DFT results

rhombohedral NiMoO₃ (No. 148), biaxial ε∥ = -1%, (0001) plane
functional: r²SCAN+rVV10
density of states within about 0.2 eV of the Fermi level: 0.280 states/eV per atom
spin polarisation near the Fermi level: 78.35 %
largest spin moment on one atom: 1.471 μB
energy relative to the unstrained cell: 2.038 meV/atom
mean in-plane stress, positive in tension: -3.373 GPa

tetragonal VGe₂ (No. 139), +5.4% shear deformation between [001] and [110]
functional: DFT-r2SCAN
density of states within about 0.2 eV of the Fermi level: 0.416 states/eV per atom
mean Fermi velocity: 5.040 10⁵ m/s
energy relative to the unstrained cell: 20.39 meV/atom
shear stress: 8.273 GPa